Simulation summary

| Crystal | Space group | Case | Theory | Remark | Result |
|---|---|---|---|---|---|
| gas-phase dissociative electron attachment e⁻ + HfCl2(NMe2)2 → HfCl2(NMe2) + NMe2⁻ | - | - | ωB97M-V//ωB97X-D3(BJ) | not checked against measurements | thermodynamic energy threshold E_thr at 0 K 3.69 eV |
| W | Im-3m | in uniaxial strain normal to (111), lateral lattice held | r²SCAN | - | volumetric strain at a tensile strain of 36% 36.0 %; volumetric strain at a tensile strain of 39% 39.0 % |
| germanium-doped ZrO2 in the polar Pca2_1 phase, Ge on 6.25% of cation sites | - | single-domain (001) epitaxial film at -3% in-plane biaxial strain, single Zr30Ge2O64 SQS, 1 ∥ long axis, 3 ∥ polarization defined relative to the fluorite phase | r2SCAN+rVV10 | not checked against measurements | second-order elastic constant C11 435 GPa; second-order elastic constant C22 380 GPa; second-order elastic constant C33 421 GPa; second-order elastic constant C23 156 GPa; second-order elastic constant C13 135 GPa; second-order elastic constant C12 199 GPa |
| Cl adatom on a freestanding MoSi2N4 monolayer | - | - | r2SCAN+rVV10 with spin–orbit coupling | such values missed their lab check | (+/0) thermodynamic transition level above the valence band edge -0.20 eV; donor ionization energy (+/0) 2.11 eV; vacuum-referenced (+1/0) charge transition level -5.68 eV; acceptor ionization energy (0/-) 0.63 eV; (0/-) thermodynamic transition level below the conduction band edge 1.27 eV; vacuum-referenced (0/-1) charge transition level -4.84 eV |
| beta-trisilicon tetranitride | - | carbon-oxygen pair (C(Si)–O(N)), charge -2, spin 1/2, on the N site with 3 Si at a mean 1.74 Å, about C1 symmetry, nucleus: Si with 4 N at 1.72 to 1.74 Å, 2.51 Å from the atom with the most spin | HSE06 | the isotropic part lacks core polarization | ²⁹Si Fermi contact term -10.3 MHz; axial component b of the ²⁹Si hyperfine tensor (A∥ = a + 2b) -0.95 MHz |
| low-density amorphous InGaZnO4 (5.53 g/cm³) | - | In atom (bonded to 5 O; 3.81 Å from the defect) at an O vacancy holding one H (charge +1; as H on metal; the missing O was bonded to 3 Ga and 1 Zn; nearest metals Ga at 2.1 Å, Zn at 2.2 Å, Ga at 2.4 Å, Ga at 2.5 Å and Ga at 3.1 Å) | r²SCAN | not checked against measurements; a learned potential made the glass; the structure isn't a minimum in HSE06; without the cell's charged background, about 0.2 eV higher per unit of positive charge; with the core hole its sign may differ | initial-state In 1s core-level binding energy shift relative to the In average in the defect-free film -0.04 eV; ΔEB(In 1s, initial state) with respect to the same site in the defect-free cell 0.02 eV |
| α-cristobalite SiO2(101) with 4.9 single silanols per nm² | - | Si atom (in a molecule with no bond to the surface; bonded to 3 O and C) of intact adsorbed SiPh(OMe)3, coverage 0.61 per nm² | PBEsol ΔSCF on r2SCAN+rVV10 geometries | not checked against measurements | core-level Si 2p3/2 binding-energy shift (relative to Si bonded to 3 O and C in gaseous SiPh(OMe)3) 0.88 eV |
| bis(1-dimethylamino-2-methyl-2-propoxo)tin adsorbed on hydroxylated α-Al2O3(0001), with 15.3 bridging OH per nm² | - | coverage 0.73 per nm², intact | ωB97M-V//r2SCAN+rVV10 | not checked against measurements; partly dissociated, with a bond stretched by over 18% | E_ads (negative for stable adsorption) -1.54 eV |
| gaseous Zr(NH2)(NMe2)2 | - | name: amidobis(dimethylamido)zirconium | r2SCAN-D4//ωB97X-D3(BJ) | not checked against measurements | ionisation energy (vertical) 5.39 eV; first adiabatic ionization energy 5.37 eV; adiabatic electron affinity (AEA) 0.00 eV; VDE of the anion 0.14 eV |
| H* + Ru(C2H5)Cl3* → C2H6* + RuCl3* on Al-terminated RuAl(100) | - | - | rev-vdW-DF2 | this method puts whole depositions too far uphill; a bond is so stretched that an adsorbate may be little more than its pieces | ΔEr (each adsorbed species calculated separately) 0.36 eV |
| wurtzite AlN | P63mc | C on Al's site, neutral, 1 unpaired electron, C relaxed off the site, averaged over directions | PBEsol (partly with r2SCAN force constants) + T-matrix and Boltzmann transport | the same calculation in r2SCAN missed its lab check; leaves out scattering by the defect's spin or reorientation | kL (300 K, defect conc. 1e17 cm⁻³) 312 W/m·K; phonon thermal conductivity at room temperature and a defect density of 1 × 10¹⁸ cm⁻³ 309 W/m·K; κL at room temperature with 1 × 10¹⁹ defects/cm³ 281 W/m·K; lattice thermal conductivity at room temperature for a defect concentration of 1 × 10²⁰ cm⁻³ 175 W/m·K; κL at room temperature with 1 × 10²¹ defects/cm³ 67.2 W/m·K |
| reaction C2* → 2 C* on Si-terminated C54-TiSi2(111) | - | - | r2SCAN+rVV10//rev-vdW-DF2 | not checked against measurements; the surface itself rearranges | ΔEr (each adsorbed species calculated separately) -0.58 eV |